compound & case & functional & remark & result \\
\hline
amorphous HfO2 with 6.7 OH per nm², after adsorbing 6.7 HCl per nm² & 1.20 nm² cell & r2SCAN+rVV10 & a rebuilt layer, which a real surface needn't reach; from a provisional projection; one patch of a glass that a learned potential made & mean ICOHP of the intact Hf–O back bonds before modification, for surface Hf bonded to 1 Cl of the added atoms -4.23 eV \\
reconstructed hydroxylated (0001) surface of hexagonal La$_2$O$_3$, carrying OH groups, following adsorption of 3.3 HCl per nm² & surface unit cell of 1.20 nm² & r2SCAN+rVV10 & a rebuilt layer, which a real surface needn't reach; from a provisional projection & mean ICOHP of the intact La–O back bonds before modification, for surface La bonded to 1 Cl of the added atoms -2.99 eV; post-modification mean ICOHP of surviving back bonds to O at surface La bonded to 1 added Cl -3.23 eV \\
reconstructed NH$_2$-bearing α-cristobalite SiO$_2$(101) with F in place of 3.7 NH$_2$ per nm² & surface unit cell of 1.63 nm² & r2SCAN+rVV10 & from a provisional projection; the surface is metastable, as it has a lower form & mean ICOHP of the intact Si–O back bonds before modification, for surface Si bonded to 1 F of the added atoms -8.88 eV; post-modification mean ICOHP of surviving back bonds to O at surface Si bonded to 1 added F -9.13 eV \\
initially bare α-Al2O3(1-102), after adsorbing 1.6 HF per nm² & 1.22 nm² cell & r2SCAN+rVV10 & from a provisional projection & mean ICOHP of the intact Al–O back bonds before modification, for surface Al bonded to 1 F of the added atoms -5.00 eV; post-modification mean ICOHP of surviving back bonds to O at surface Al bonded to 1 added F -4.06 eV \\
originally bare (010) face of alpha-MoO$_3$ with 1.5 oxygen atoms removed per square nanometer and 2 Cl put in place of each & surface unit cell of 1.29 nm² & r2SCAN+rVV10 & a rebuilt layer, which a real surface needn't reach; from a provisional projection; the slab may be too thin & mean ICOHP of the intact Mo–O back bonds before modification, for surface Mo bonded to 1 Cl of the added atoms -5.99 eV; post-modification mean ICOHP of surviving back bonds to O at surface Mo bonded to 1 added Cl -6.49 eV \\
initially bare rutile SnO$_2$(110) surface at HBr coverage of 1.6 nm⁻² & surface unit cell of 1.29 nm² & r2SCAN+rVV10 & from a provisional projection; sensitive to the slab's thickness & mean ICOHP of the intact Sn–O back bonds before modification, for surface Sn bonded to 1 Br of the added atoms -5.00 eV; post-modification mean ICOHP of surviving back bonds to O at surface Sn bonded to 1 added Br -4.37 eV \\
m-WO$_3$(001), clean before modification, with 5.5 O nm⁻² converted to 2 Br each & surface unit cell of 1.08 nm² & r2SCAN+rVV10 & a rebuilt layer, which a real surface needn't reach; from a provisional projection & average ICOHP of uncleaved tungsten–oxygen back bonds before the surface is modified (raised surface W with 2 added Br attached) -6.19 eV; average ICOHP(W–O) after modification over the back bonds that remain intact for a lifted surface W bound to 2 added Br -6.41 eV \\